Ti2NbTa2C5 (R3m)
functional: LAK
density of states within about 0.2 eV of the Fermi level: 0.274 states/eV per atom